Simulation summary

According to r2SCAN+rVV10, WSiC2 (R3m) (+1.6% uniaxial strain along [1-100]) has an average DOS within approximately ±0.2 eV of the Fermi level of 0.389 states/eV per atom and an average Fermi velocity of 3.484 10⁵ m/s.